Tm4BS3 (space group R-3m) by DFT (r2SCAN) (remark: 4f moments left out; the magnetic order is undecided) => highest magnetic moment on any atom 0.33 Bohr magnetons, magnetic polarization J 0.00 T, abs(P(E_F)) 0.00 %, energy by which FM order is favored over the best competing order 0.0 meV per magnetic atom
FePt8 (space group I4/mmm) by DFT (r2SCAN) => highest magnetic moment on any atom 3.58 Bohr magnetons, magnetic polarization J 0.51 T, abs(P(E_F)) 4 %, energy by which FM order is favored over the best competing order 44 meV per magnetic atom
Ba4NdIr3O12 (space group C2/m) by DFT (r2SCAN) (remark: 4f moments left out) => highest magnetic moment on any atom 0.46 Bohr magnetons, magnetic polarization J 0.00 T, energy by which FM order is favored over the best competing order -8 meV per magnetic atom
CoGa₂O₄ (cobalt gallate) (space group Fd3̄m, #227) by DFT (r2SCAN) => highest magnetic moment on any atom 2.45 Bohr magnetons, magnetic polarization J 0.00 T, energy by which FM order is favored over the best competing order -14 meV per magnetic atom
Y2FeCo2 (space group Cmce) by DFT (r2SCAN) => highest magnetic moment on any atom 2.55 Bohr magnetons, magnetic polarization J 0.00 T, abs(P(E_F)) 0.00 %, energy by which FM order is favored over the best competing order -30 meV per magnetic atom
Ce₃SbTe₂ (space group Immm, #71) by r²SCAN+rVV10 => highest magnetic moment on any atom 1.12 Bohr magnetons, magnetic polarization J 0.00 T, abs(P(E_F)) 0.00 %, energy by which FM order is favored over the best competing order -32 meV per magnetic atom
Ba₆In₂O (space group R3̄, #148) by DFT (r2SCAN) (remark: the magnetic order is undecided) => highest magnetic moment on any atom 0.02 Bohr magnetons, magnetic polarization J 0.03 T, abs(P(E_F)) 8 %
Sc5MoN6 (space group C2/m) by DFT (r2SCAN) => highest magnetic moment on any atom 1.17 Bohr magnetons, magnetic polarization J 0.00 T, abs(P(E_F)) 0.00 %, energy by which FM order is favored over the best competing order -69 meV per magnetic atom
Sr₃PrMn₂O₈ (space group Amm2, #38) by DFT (r2SCAN) (remark: 4f moments left out; the magnetic order is undecided) => highest magnetic moment on any atom 2.97 Bohr magnetons, magnetic polarization J 0.45 T, abs(P(E_F)) 100 %, energy by which FM order is favored over the best competing order 1 meV per magnetic atom
PrFeGe₃ (space group I4mm, #107) by DFT (r2SCAN) (remark: 4f moments left out) => highest magnetic moment on any atom 1.55 Bohr magnetons, magnetic polarization J 0.13 T, abs(P(E_F)) 8 %, energy by which FM order is favored over the best competing order 31 meV per magnetic atom
MnNiSi₂ (space group P2₁, #4) by DFT (r2SCAN) => highest magnetic moment on any atom 1.69 Bohr magnetons, magnetic polarization J 0.00 T, abs(P(E_F)) 0.00 %, energy by which FM order is favored over the best competing order -29 meV per magnetic atom
Mn₃Fe₂₀B₆ (space group Fm3̄m, #225) by DFT (r2SCAN) => highest magnetic moment on any atom 3.84 Bohr magnetons, magnetic polarization J 1.63 T, abs(P(E_F)) 21 %, energy by which FM order is favored over the best competing order -18 meV per magnetic atom